DFT results

Formula & System & Method & Remark & Result \\
\hline
an isolated pair of neutral Zn and Se atoms & lowest electronic state found, classical scattering by the repulsive part of the potential, by centre-of-mass energy & scalar-relativistic CCSD(T) & not checked against measurements & diffusion cross-section Q⁽¹⁾ at E = 100 eV 3.68 Å²; diffusion cross-section Q⁽¹⁾ at E = 300 eV 2.34 Å²; diffusion cross-section Q⁽¹⁾ at E = 1000 eV 1.33 Å²; diffusion cross-section Q⁽¹⁾ at E = 3000 eV 0.679 Å² \\
the reaction AlH(Me-amd)* → AlH* + Me-amd* on Al-terminated RuAl(100) & Me-amd: N,N'-dimethylacetamidinate & RPBE//rev-vdW-DF2 & this method puts whole depositions too far uphill & energy of reaction with all species adsorbed separately -0.37 eV \\
cyclic CH2CH2CH2CHCH adsorbed on the Ru(10-11) surface & - & detailed balance with unit sticking on optB88-vdW//rev-vdW-DF2 & the same calculation in rev-vdW-DF2 missed its lab check on binding energies & log10(kd/s⁻¹) for desorption at 200 °C -0.2; log10(kd/s⁻¹) for desorption at 300 °C 2.9; log10(kd/s⁻¹) for desorption at 400 °C 5.1 \\
OH-terminated amorphous HfO2 (6.7 OH nm⁻²) & reaction O-H* + Hf(MeCp)2Me(OMe) → O-Hf(MeCp)2(OMe)* + CH4 (Hf(MeCp)2Me(OMe) = methoxo(methyl)bis(methylcyclopentadienyl)hafnium) at a full inhibitor layer of aniline (bound by aniline + OH* → C6H6N* + H2O; 4.2 per nm²), less one molecule per cell,, 1.19 nm² cell & r2SCAN+rVV10 & a surface atom is drawn up, over an unknown barrier; an unconfirmed saddle; one patch of a glass that a learned potential made & d(H–C) of the reacting pair at the TS 1.54 angstrom; d(Hf–O) of the reacting pair at the TS 2.40 angstrom; d(O–H) of the reacting pair at the TS 1.10 angstrom; d(Hf–C) of the reacting pair at the TS 2.45 angstrom \\
the aqueous equilibrium [AlF2(H2O)4]⁺ + F⁻ ⇌ [AlF3(H2O)3] + H2O & - & r2SCAN-D4/SMD//B3LYP-D4 with 12 explicit outer waters & the same calculation in ωB97M-V/SMD missed its lab check; the method's mean absolute error on like measurements is 1.9 log units & log₁₀ K_bind (25 °C) 3.8 \\
bare W(110) & intact adsorbed 1,3-dimethylimidazol-2-ylidene, coverage 0.88 per nm² & r2SCAN on r2SCAN+rVV10 geometries & - & post-adsorption work function φ 3.62 eV \\
4H-silicon carbide & H at an interstitial site neighboring O at an interstitial site, 4H polytype, charge -1, Cs symmetry, local vibrational mode: the 3rd highest of 4 & RPBE at r2SCAN's lattice & the structure may be metastable in r2SCAN & wave number within the harmonic approximation 1305 cm⁻¹ \\
the gas-phase dissociation LaCl2(NCO)⁻ → LaCl(NCO) + Cl⁻ & - & ωB97M-V//ωB97X-D3(BJ) & not checked against measurements & ΔE of dissociation at 0 K 3.23 eV \\
amorphous In-Zn-O with In:Zn = 5:1 & In atom (with a share of the trapped electrons; neighbours O at 2.16, 2.18, 2.26, 2.33 and 2.62 Å; nearest metal In at 2.76 Å; 2.53 Å from the defect) at interstitial H (charge -1; as a hydroxyl; nearest metals In at 2.5 Å, In at 2.6 Å, In at 2.6 Å, In at 2.7 Å and In at 3.0 Å) & HSE06 ΔSCF on r2SCAN geometries & not checked against measurements; a learned potential made the glass; it may ionize in a larger cell; metals trap two of the electrons, and in HSE06 such forms are almost never as stable as charge +1; includes a lasting rearrangement of the glass; without the cell's charged background, about 0.2 eV higher per unit of positive charge & In 3d core-level binding energy shift relative to the In average in the defect-free film -0.45 eV \\
GaN (gallium nitride) & Ga-site B neighboring a vacant N site, in its lowest form at each charge & r2SCAN meta-GGA & not checked against measurements & relaxation volume ΔV_rel of the +1 charge state, Fermi energy at the valence band edge -11.6 Å³; relaxation volume in charge state +1 with the Fermi level at the conduction band minimum -5.9 Å³; strain derivative of the defect formation energy, dE_f/dε, for biaxial tension in the (001) plane, q = +1, EF at the VBM 380 meV/%; strain coefficient of the formation energy for uniaxial stress along [100], tension positive, charge state q = +1, EF = VBM 128 meV/% \\
bare AlN (10-10) substrate & Si atom (in C4H13N2Si; bonded to H and 2 N, and to N of the surface) of reacted SiH(NMe2)3 (split into C4H13N2Si (on Al and N) and C2H6N (on Al)), coverage 1.08 per nm² & HSE06 ΔSCF on r2SCAN+rVV10 geometries & its lab check passed, but had no case like this; other products may be lower & BE(Si 2p3/2) relative to E_vac of the surface prior to adsorption (single-line experimental calibration) 106.43 eV \\
gas-phase electron-impact dissociative ionization Bi(OH) + e⁻ → OH⁺ + Bi + 2e⁻ & - & PBE0-D3(BJ)//ωB97X-D3(BJ) & not checked against measurements & thermochemical threshold at 0 K 15.66 eV \\